Computed values

* clean wurtzite ZnO(10-10) surface, recoil ejection of O from the surface, single recoil event of 8.016 eV, O knocked outward at 0° to the surface normal, starting 0.99 Å below the highest atom, 4 O-Zn bonds to the substrate, 1.34 nm² supercell at 0 K: r2SCAN molecular dynamics restoring force F acting on the recoiling O atom at 5.56 fs 1.53 eV/Å, restoring force F acting on the recoiling O atom at 11.4 fs 1.76 eV/Å, restoring force F acting on the recoiling O atom at 16.59 fs 3.31 eV/Å, restoring force F acting on the recoiling O atom at 23.8 fs 3.74 eV/Å, restoring force F acting on the recoiling O atom at 33.14 fs 1.84 eV/Å, restoring force F acting on the recoiling O atom at 42.72 fs 1.43 eV/Å
* Pt(111), with a quarter layer of O in fcc hollows (2×2), recoil ejection of O from the surface, 1.07 nm² slab at 0 K, outermost O with 3 bonds to substrate Pt, launched at 4.428 eV along the outward normal, single run: r2SCAN molecular dynamics restoring force F acting on the recoiling O atom at 7.76 fs 4.00 eV/Å, restoring force F acting on the recoiling O atom at 18.26 fs 2.47 eV/Å, restoring force F acting on the recoiling O atom at 34.55 fs 0.69 eV/Å, restoring force F acting on the recoiling O atom at 55.55 fs 0.49 eV/Å